First-principles data

Hg2BeTe3 [Cmc21] by Boltzmann equation in r2SCAN+rVV10 -> relative coherence contribution to the lattice thermal conductivity at room temperature (BTE, r2SCAN) 11.65 %, max/min LTC anisotropy at room temperature (DFT-r2SCAN + BTE) 1.23, minimum over directions of the lattice thermal conductivity κ$_{l}$ at room temperature from r2SCAN Boltzmann transport 0.64 W/m·K, average relative linewidth ⟨Γ/ω⟩ at room temperature from the r2SCAN phonon Boltzmann equation 4.61 %, directionally averaged lattice thermal conductivity κ$_{L}$ at room temperature from the r2SCAN phonon BTE 0.72 W/m·K
SmCoIn5 [P4/mmm] by phonons alone in r2SCAN, at 300 K -> electron mean free path at room temperature 15.3 nm
tetragonal HgZnSn$_{2}$Sb$_{4}$ [I$\bar{4}$, No. 82] by Meep, on r2SCAN+rVV10 -> extinction ratio of the wire grid at 193 nm 9.8 dB, wire-grid polarizer transmittance at 193 nm 27 %
orthorhombic TaGa$_{2}$ [Pnma, No. 62] by r2SCAN meta-GGA -> shear modulus G 85 GPa, Young's modulus E 214 GPa